Simulation summary

* Bi2CuO4 (space group P4/ncc): HSE06 hybrid DFT calculated minimum direct energy gap 3.32 eV, volumetric mass density 8.45 g/cm3, E_compound − E_competing phases -26 meV/atom [expt.: density 8.64 g/cm³ (kusachiite, X-ray density)]
* CaSnF6 (space group Fm-3m, cubic): r2SCAN meta-GGA incompressibility 62 GPa
* BaMg2(PO4)2 (space group P-3, trigonal): AFQMC on cohesion (with the RPA's size correction) AFQMC cohesive energy 5.59 eV atom⁻¹, ratio of the correlation contribution to the total cohesive energy 33 %
* pseudobrookite Fe2TiO5: a test of r2SCAN+U's magnetic order (no splitting calculated) (remark: not an altermagnet) HSE06 mean altermagnetic band splitting 0.000 eV
* Rb2SiS3 (001) surface (space group C2/m, monoclinic): r2SCAN meta-GGA specific surface energy 0.21 J m⁻²
* Sc6Au5Cd (100) surface (space group Cmmm, orthorhombic): r2SCAN meta-GGA specific surface energy 1.21 J m⁻²
* FeRh3Al4 (space group P4/mmm): r2SCAN meta-GGA incompressibility 190 GPa
* Ni2Te3O8 (space group C2/c, monoclinic): r2SCAN+U G 38 GPa, Young modulus 94 GPa